DFT results

Task: estimate the r2SCAN+rVV10 result for 2L α-In2Se3 (tetrahedral sides outward, AbBcA/BaCcB → AbBcA/CbAaC sliding) (-1% in-plane biaxial strain, sites labeled bottom to top, uppercase for anions and lowercase for cations) (remark: not checked against measurements).
Answer: magnitude of the electrostatic potential step across a lone α-In2Se3 layer on this lattice 1.379 V, 2D elastic constant C11 of one layer 80.3 N/m and 2D elastic constant C12 of one layer 33.8 N/m